N on S's site in HgBeS2 (space group Pna21) (site 4a at 0.11 0.16 0.6, in the growth that favours it most) was studied in r2SCAN with HSE06 band edges, where its midgap formation energy equals 2.69 eV.

Within r2SCAN with HSE06 band edges, substitutional F on the O site in monoclinic bismuth phosphate (space group #11) (2e (0.37, 0.25, 0.6), under optimal growth conditions for forming this defect) is found to have a midgap formation energy of 0.20 eV.

Within r2SCAN with HSE06 band edges, substitutional As on the P site in hexagonal CaIn2P2 (space group #194) (at the chemical potential limit most favorable to the defect) is found to have a midgap formation energy of 0.02 eV.

Within r2SCAN with HSE06 band edges, O vacancy in Y3ONS2 (space group C2/m) (in the growth that favours it most) (remark: further charges may be stable) is found to have a midgap formation energy of -0.60 eV.